Simulation summary

According to DFT-PBEsol, a (010) slab of Au2S3 in Fdd2, orthorhombic (film thickness 10.6 Å) (remark: doubtful) has a slab thickness d between the centres of the outermost atoms of 10.20 Å and a shortest interatomic distance of 2.238 Å.
At the DFT-PBE level, the (001) surface of NiO in Fm-3m (4.2 Å film) (remark: not the ground state) shows a slab thickness d between the centres of the outermost atoms of 2.073 Å.